Calculated properties

Hf2TiZn (P4/mmm)
functional: DFT-r2SCAN
⟨ε_2^inter⟩ (800–2500 nm): 34

Rb2MgH4 (Pnma)
functional: DFT-r2SCAN
zz component of the Mg electric-field-gradient tensor in its principal axis system: 0.46 ×10²¹ V/m²
Mg-site field-gradient asymmetry parameter: 0.65
Mg NQCC (absolute value): 2.21 MHz
highest nuclear quadrupole resonance frequency of magnesium: 0.620 MHz

O5PPbSb (P-1), 121Sb Mössbauer spectrum
functional: DFT-r2SCAN
chemical isomer shift of antimony with respect to InSb: -6.11 mm/s
Sb quadrupole coupling constant: 19.44 mm/s
zz component of the Sb electric-field-gradient tensor in its principal axis system: -44.3 ×10²¹ V/m²
Sb-site field-gradient asymmetry parameter: 0.27

VCr3 (Fm-3m)
functional: DFT-r2SCAN
PDOS(E_F) of vanadium 3d orbitals per eV per atom of V: 0.85
PDOS(E_F) of chromium 3d orbitals per eV per atom of Cr: 0.35

TiIrPdGa (I-4m2)
functional: DFT-r2SCAN
plasma frequency ω_p: 1.69 eV
v_F,rms: 3.43 ×10⁵ m/s
product of electrical resistivity ρ and carrier mean free path λ: 64.0 ×10⁻¹⁶ Ω m²
ω_p,min: 1.48 eV
highest plasma frequency ω_p in any direction: 2.05 eV
figure of merit ρλ along the optimal transport axis: 42.9 ×10⁻¹⁶ Ω m²

Mn2RhPt (P4/mmm)
functional: DFT-r2SCAN
average Bader volume per Mn atom: 10.4 Å^3
average Bader volume per Rh atom: 16.7 Å^3
average Bader volume per Pt atom: 19.3 Å^3

Ba4InNbO8 (Cmmm)
functional: r²SCAN shifted to the HSE06 gap
RI (long-wavelength limit): 2.01
optical permittivity ε_opt: 4.03
n(589 nm): 2.05
birefringence Δn at long wavelengths: 0.035
Δn(589 nm): 0.039
ν_d: 32

Y2RuZn3 (R-3m)
functional: DFT-r2SCAN
plasma frequency ω_p: 4.52 eV
v_F,rms: 5.25 ×10⁵ m/s
product of electrical resistivity ρ and carrier mean free path λ: 13.0 ×10⁻¹⁶ Ω m²
ω_p,min: 3.90 eV
highest plasma frequency ω_p in any direction: 4.80 eV
figure of merit ρλ along the optimal transport axis: 11.6 ×10⁻¹⁶ Ω m²

Mg5Pt6Sn (Cmmm)
functional: DFT-r2SCAN
CIE 1976 lightness: 79
a*: 2
b*: 0.00
metric chroma C*_ab: 2

Cs2K2O6Pu (C2/m)
functional: DFT-r2SCAN
average Bader volume per Cs atom: 34.9 Å^3
average Bader volume per K atom: 19.7 Å^3
average Bader volume per Pu atom: 12.6 Å^3
average Bader volume per O atom: 17.2 Å^3

Br4Cs2I2Th (I4/mmm)
functional: r²SCAN+rVV10
average Bader volume per Cs atom: 41.1 Å^3
average Bader volume per Th atom: 21.3 Å^3
average Bader volume per I atom: 50.7 Å^3
average Bader volume per Br atom: 41.8 Å^3

C32H32ClN4O4Ru2 (I-4)
functional: DFT-HSE06
calculated band gap: 2.30 eV

EuGa2O7Sb2 (R32)
functional: DFT-r2SCAN
Eu magnetic moment: 6.72 μ_B

Nb9O21(PO4) (C2)
functional: r²SCAN shifted to the HSE06 gap
direct absorption edge (α = 1 μm⁻¹): 4.28 eV
calculated absorption onset energy minus bandgap: 0.57 eV
direct absorption edge (α = 10 μm⁻¹): 4.64 eV
absorption coefficient at 589 nm from direct transitions: 0.00 per μm
limiting efficiency of a 0.5-micrometre-thick solar cell based on the direct absorption spectrum: 0.0 %

AlGa2MgPd4 (R-3m)
functional: DFT-r2SCAN
average net Bader charge per Mg atom: 1.62 e
average net Bader charge per Pd atom: -1.07 e
average net Bader charge per Ga atom: 0.40 e
average net Bader charge per Al atom: 1.88 e

AlMn4Ti (F-43m)
functional: DFT-r2SCAN
bulk modulus B: 97 GPa